DFT results

K₅CuO₄ (space group C2/m, No. 12) by evGW@r²SCAN => calculated minimum direct band gap 3.274 eV
BeZn₃Se₄ (space group Pm, No. 6) by DFT-HSE06 => calculated minimum direct band gap 2.930 eV